With HSE06, we obtain for SrClI (P4/nmm) a calculated E_gap of 5.0 eV. With HSE06, we obtain for AlNa2F5 (P4/mmm) a cell volume per atom of 14 Å³/atom. Calculations on strontium nitride (P-3m1) with PBEsol (remark: without LO-TO splitting) yield a highest Γ-point phonon frequency of 395 cm^-1. Calculations on ZrHf2N (Immm) with PBEsol (remark: without LO-TO splitting) yield a highest Γ-point phonon frequency of 571 cm^-1.